crystal & case & theory & mean bond length from Sn to the ligand's O [Å] & mean bond length from Sn to hydroxide [Å] & mean bond length from Sn to water [Å] & number of hydrogen bonds donated to the outer waters & number of hydrogen bonds accepted from the outer waters \\
\hline
aqueous [Sn(H3SiO4)(OH)(H2O)2] & seesaw, singlet, ligand bound by 1 O, protonated at O ×3; ligand, in any protonation state: silicate & B3LYP-D4/C-PCM with 12 explicit outer waters & 2.130 & 2.133 & 2.600 & 6 & 8 \\